Calculated properties

amorphous InGaZnO4 (cooled at 270 K/ps), O atom (bonded to 1 In and 2 Zn at 1.87 to 2.05 Å), defect-free, quenched sample 6 by r2SCAN with semicore states (remark: such values missed their lab check; a learned potential made the glass) => ¹⁷O quadrupole coupling constant (C_Q) 3.84 MHz